hydroxylated α-Al2O3(0001), with 15.3 bridging OH per nm², ordered monolayer of the silanetriol C12H12O3Si (O-H* + R-Si(OH)3 → O-Si(OH)2R* + H2O, R = biphenyl-4-yl)
functional: r²SCAN+rVV10 on rev-vdW-DF2 geometries
remark: not checked against measurements; the silanes aren't cross-linked; a small difference, which magnifies errors
reaction energy per added molecule (on going from 3.41 to 5.11 per nm², negative if favourable): 2.3 eV

bare Cu(111), inhibitor layer of trimethoxy(propyl)silane (bound by Si(nPr)(OMe)3 → SiC6H15O3* + ½ H2), 1.48 nm² cell
functional: rev-vdW-DF2//r²SCAN+rVV10
remark: r2SCAN+rVV10 missed its lab check on layers' densities and losses; the full layer is bonded otherwise than a lone molecule; the full layer is unfavourable at 200 °C and 100 Pa; this layer may not form
reaction energy per added molecule (from 1.3 to 2 per nm²): 0.21 eV
reaction energy per added molecule (from 2 to 2.7 per nm²): 1.71 eV

amorphous SiO2 with 4.1 OH/nm², inhibitor layer of 1,3-dimethylimidazol-2-ylidene (bound by IMe + H* → C5H9N2*), 1.45 nm² cell
functional: HSE06-D3(BJ)//r²SCAN+rVV10
remark: r2SCAN+rVV10 missed its lab check on layers' densities and losses; one more molecule would fit; one patch of a glass that a learned potential made; the slab has a lower form
reaction energy per added molecule (from 0 to 0.7 per nm²): -2.26 eV
reaction energy per added molecule (from 0.7 to 1.4 per nm²): -1.51 eV

bare monoclinic HfO2(-111), ordered monolayer of the thiol C6HF5S (R-SH → RS* + H*, R = pentafluorophenyl, H* on a surface anion)
functional: r²SCAN+rVV10 on rev-vdW-DF2 geometries
remark: not checked against measurements; a small difference, which magnifies errors
reaction energy per added molecule (on going from 2.29 to 3.44 per nm², negative if favourable): -0.9 eV

bare TiN(100) surface, inhibitor layer of CF3COOH (bound by CF3COOH → C2O2F3* + ½ H2), 1.78 nm² cell
functional: rev-vdW-DF2//r²SCAN+rVV10
remark: r2SCAN+rVV10 missed its lab check on layers' densities and losses
reaction energy per added molecule (from 3.9 to 4.5 per nm²): -2.25 eV
reaction energy per added molecule (from 4.5 to 5 per nm²): -2.17 eV
reaction energy per added molecule (from 5 to 5.6 per nm²): -1.52 eV
reaction energy per added molecule (from 5.6 to 6.2 per nm²): 2.05 eV

pristine (101) face of TiO2 in the anatase structure, ordered monolayer of the thiol C4H10S (R-SH → RS* + H*, R = butyl, H* on a surface anion)
functional: r²SCAN+rVV10 on rev-vdW-DF2 geometries
remark: not checked against measurements; a small difference, which magnifies errors; at one density or more, protons moved, so the layer isn't quite the equation's product
reaction energy per added molecule (on going from 2.58 to 3.45 per nm², negative if favourable): -0.9 eV
reaction energy per added molecule (on going from 3.45 to 5.17 per nm², negative if favourable): -1.1 eV

bare (0001) face of ruthenium, inhibitor layer of methoxytrimethylsilane (bound by SiMe3(OMe) → SiC4H11O* + ½ H2), 1.57 nm² cell
functional: r²SCAN+rVV10
remark: this method missed its lab check on layers' densities and losses
reaction energy per added molecule (from 0 to 0.6 per nm²): -1.23 eV

bare (110) face of tungsten, inhibitor layer of trichloro(propyl)silane (bound by Si(nPr)Cl3 → SiC3H7* + 3 Cl*), 1.48 nm² cell
functional: rev-vdW-DF2//r²SCAN+rVV10
remark: r2SCAN+rVV10 missed its lab check on layers' densities and losses; its electronic state is in doubt
reaction energy per added molecule (from 1.3 to 2 per nm²): -3.39 eV